Computed values

Formula & System & Theory & Remark & Result \\
\hline
nitrogen-doped polar orthorhombic Hf0.5Zr0.5O2 (space group Pca2_1), N on 3.12% of anion sites, compensating V_O on 1.56% of O sites & (111) film, 0% biaxial strain, one Hf16Zr16O61N2 SQS & r²SCAN+rVV10 & not checked against measurements & mean static permittivity (at fixed strain) 22.8; static permittivity normal to the film (at fixed strain) 22.7; mean optical permittivity 4.97; static permittivity along the long axis a (at fixed strain) 20.2; static permittivity along b (at fixed strain) 24.0; static permittivity along the polar axis c (at fixed strain) 24.2 \\
P21/c HfO2 with C substituting on 3.12% of anion sites, charge-balanced by O vacancies at 3.12% site concentration & Hf32C2O60 supercell, zero stress & r²SCAN+rVV10 & - & mean static permittivity (at fixed strain) 17.2; lowest principal static permittivity (at fixed strain) 14.9; middle principal static permittivity (at fixed strain) 18.0; highest principal static permittivity (at fixed strain) 18.5 \\
scandium and phosphorus co-doped tetragonal-phase Hf0.5Zr0.5O2 (P42/nmc), at 6.25% and 6.25% of cation sites, respectively & fully relaxed, single Hf14Zr14Sc2P2O64 SQS & LDA & the same calculation in r2SCAN+rVV10 missed its lab check; the tetragonal cell is distorted, and is tetragonal only on average; the cell is held, and may deform if free; linear only in small fields & mean static permittivity (at fixed strain) 39.0; lowest principal static permittivity (at fixed strain) 23.9; middle principal static permittivity (at fixed strain) 38.5; highest principal static permittivity (at fixed strain) 54.6 \\
Sr4Ti3O10 in the Ruddlesden-Popper structure with 2 substitutional Hf on the Ti sublattice per 2-formula-unit cell & lowest-energy configuration located, stress-free, space-group symmetry P21/c, ideal Ruddlesden-Popper axes with a ≤ b, clamped single domain at 0 K & r²SCAN+rVV10 with PBEsol's Born charges and ε∞ & this method missed its lab check; the Ruddlesden-Popper cell can't hold tilts that may lower it; a very soft mode makes the permittivity uncertain along one axis; functionals disagree over twofold along one direction; its symmetry isn't settled & mean static permittivity 396; static permittivity along a 580; static permittivity along b 580; static permittivity along c 26.1 \\
Ca/Ta co-substituted ZrO2 (monoclinic, P21/c) with cation fractions of 6.25% and 12.5%, respectively & fully relaxed, single Zr26Ta4Ca2O64 SQS & HSE & - & mean static permittivity (at fixed strain) 20.0; lowest principal static permittivity (at fixed strain) 16.5; middle principal static permittivity (at fixed strain) 20.7; highest principal static permittivity (at fixed strain) 22.7 \\
polar orthorhombic (Pca21) Hf0.5Zr0.5O2 with S on 1.56% of the anion sites & fully relaxed, single Hf16Zr16O63S SQS & GGA-PBEsol & - & mean static permittivity (at fixed strain) 24.7; static permittivity along the long axis a (at fixed strain) 21.8; static permittivity along b (at fixed strain) 27.3; static permittivity along the polar axis c (at fixed strain) 24.9 \\
perovskite BaTiO3 with 1 Mg for Ti and 2 La for Ba in 8 formula units & lowest arrangement found, stress-free, space group Amm2, pseudocubic axes a ≤ b ≤ c, single domain at 0 K and fixed strain & LDA & the same calculation in r2SCAN+rVV10 missed its lab check; a very soft mode makes the permittivity uncertain along one axis; functionals disagree on whether it's polar; the cell is polar, so this may be a frozen ferroelectric's response & mean static permittivity 308; static permittivity along a 790; static permittivity along b 69.5; static permittivity along c 69.5 \\
yttrium and vanadium co-doped tetragonal-phase HfO2 (P42/nmc), at 6.25% and 6.25% of cation sites, respectively & fully relaxed, single Hf28Y2V2O64 SQS & HSE & the same calculation in r2SCAN+rVV10 missed its lab check; the tetragonal cell is distorted, and is tetragonal only on average; linear only in small fields & mean static permittivity (at fixed strain) 36.2; lowest principal static permittivity (at fixed strain) 21.5; middle principal static permittivity (at fixed strain) 39.0; highest principal static permittivity (at fixed strain) 48.3 \\